{"formula": "GeSc2Se2Te2", "sg": "I-4m2, no. 119", "xc": "PBE", "calculated bandgap energy [eV]": 0.15}